Computed values

When the (Ru_Si + Si_Ru) defect complex in orthorhombic Y₃Ru₄Si₁₂ (Cmce) (charge: 0) is calculated with r2SCAN meta-GGA, the antisite pair formation energy (nearby sites) is 2.64 eV.
When rhombohedral TlTbSe₂(10-14) surface (R-3m) (outermost layer Se, subsurface TlTb) is calculated with r²SCAN+rVV10 (remark: 4f levels left out), the direction-averaged surface stress (tensile positive) is 0.4 N/m.
We ran r²SCAN+rVV10 with HSE06 band edges on the point defect v_Mg in NiAs-type MgTe (P6₃/mmc) (growth conditions most conducive to defect formation) and found that its formation energy with the Fermi level at midgap is 0.72 eV.
We ran r2SCAN meta-GGA on the (F_O–v_Zr) defect complex in monoclinic HfZrO₄ (Pc) (long-range-ordered alloy) (remark: F_O–v_Zr(+1) can rearrange into a lower defect; the host may rearrange around F_O–v_Zr(+1); F_O–v_Zr can rearrange into a lower defect; v_Zr(0) can rearrange into a lower defect; the host may rearrange around v_Zr(0); v_Zr can rearrange into a lower defect) and found that its E_bind (F_O⁺¹ + v_Zr⁰ -> (F_O-v_Zr)⁺¹, positive if bound) is 0.55 eV.